First-principles data

α-cristobalite SiO2(101) with 4.9 single silanols per nm², band of the O-H stretch of hydrogen-bonded OH bonded to Si (the lower in wavenumber of 2 such; one mode per cell) at the reacting site after the step O-SiH2I* + H2O → O-SiH2(OH)* + HI (earlier: SiH2I2 binds at O-H and loses I as HI), 1.6 nm² cell / DFT (PBEsol) (remark: not checked against measurements; the product may have lower forms) / I_IR per cell (E ⊥ surface) 180 km/mol